Simulation summary

formula	symmetry	case	theory	average distance between the defect Mg atom and 4 neighboring N atoms [Å]
β-Si$_3$N$_4$	-	$\mathrm{Hf_{Si}}$-$\mathrm{Mg_{Si}}$, -2 charge state, slightly distorted from Cs to C1 symmetry	RPBE at r2SCAN's lattice	1.931
wurtzite GaN	P63mc	Mg on Ga's site next to Sc on Ga's site, charge -1, Cs symmetry	RPBE at r2SCAN's lattice	2.025